Computed values

At the r2SCAN with the RPA's correction level, a neutral vacant Pt site (VPt) in L12 Pt$_3$In [Pm-3m] shows a platinum vacancy energy E$_{vac}$ with the random-phase approximation (RPA) correction of 1.40 eV.
At the PBEsol level, Ni5Ir [C2/m] shows a ρ of 12.14 g/cc, a ΔE vs. competing phases of 33 meV per atom and a D(E$_F$) of 1.87 per eV per atom.
According to r2SCAN, O at an interstitial site (O$_{i}$) in Co$_4$Ni$_{15}$Ge [P4/mmm] has a binding energy of a single interstitial O atom of -0.09 eV, an effective volume of one added oxygen atom of 9.5 Å^3 and a difference in total cell magnetic moment (with minus without one interstitial O atom) of -0.01 μB.
According to r2SCAN, a neutral vacant O site (VO) in Pb$_3$CuGe$_5$O$_{14}$ [C2/c] has a net magnetic moment of the vacancy supercell relative to the pristine supercell of 0.00 μB.
According to HSE06, GaSiO$_3$ [I4$_1$/a] has a computed minimum direct band gap of 4.62 eV.
According to r2SCAN+D4, Bi$_4$As$_2$Se$_3$ [P-3m1] has a magnetic moment of 0.0 Bohr magnetons per atom.
According to r2SCAN, a (112)-oriented BaIn$_4$ surface [I4/mmm] has a surface energy of 0.5 J m⁻².
According to r2SCAN, a (321)-oriented Nb$_6$ReAu surface [Pm-3] has a WF of 3.9 eV.
At the RPBE level, a (100)-oriented Sn$_5$Se$_4$ surface [P2$_1$/c] (remark: relaxed again to a volume 15% larger than its try's) shows an E$_{ads}$ of CO (RPBE) of -0.03 eV.
According to HSE06, zincblende InSb [F-43m] has a computed minimum direct band gap of 0.37 eV and a computed band gap including spin-orbit coupling of 0.11 eV. When InSb (F-43m) is measured, the band gap is 0.18 eV (sphalerite, at Γ).
According to r2SCAN+rVV10, Sr3Ir2O7 [P2/c] has a modulus of elasticity in shear of 54 GPa and a modulus of elasticity of 146 GPa.
At the r2SCAN level, a dilute Y solute in TiFe [Pm-3m] shows an E$_{sol}$(Y_Ti) of 2.31 eV, a heat of solution of yttrium on the titanium sublattice at the solubility limit of 2.31 eV, a ΔV per Y-for-Ti substitution of 9.9 Å^3 and a solute–vacancy binding energy of Y substituting for Ti of 0.46 eV.